Simulation summary

* orthorhombic Be2Cd3STe4 (space group Imm2): DFT (PBEsol) bulk modulus B 50 GPa
* cubic K2MgZnF6 (space group Fm-3m): PET-MAD-S 1.6 (machine-learned potential) bulk modulus B 82 GPa
* cubic MgHfF6 (space group Fm-3m): DFT (LDA) bulk modulus B 91 GPa
* orthorhombic CrPd2Ni3P3 (space group Amm2): DFT (PBEsol) bulk modulus B 209 GPa